DFT results

We ran RPBE//r²SCAN+rVV10 on the etch step (*Si)3SiCl + HCl(g) → (*Si)2SiCl2 + *SiH (HCl breaking the Si-Si back bond) on mono-Cl-terminated Si(111), one Cl per top-layer Si (1.15 nm² surface cell) (remark: r2SCAN+rVV10 missed its lab check on barriers; other bonds change too) and found that its activation barrier (from the adsorbed state) is 3.54 eV, its transition-state energy (relative to the separated reactants) is 3.59 eV, its reverse barrier is 1.53 eV and its overall barrier (largest rise from any state to a later one) is 3.59 eV.
We ran rev-vdW-DF2//r²SCAN+rVV10 on the reaction O-H* + Si(NCO)4 → O-Si(NCO)3* + HNCO on amorphous SiO2 with 4.1 OH per nm² (1.45 nm² cell) (remark: r2SCAN+rVV10 missed its lab check on barriers; one patch of a glass that a learned potential made; the adsorbed and transition states count from slightly different forms of the surface; the slab has a lower form) and found that its activation barrier (from the adsorbed state) is 1.27 eV.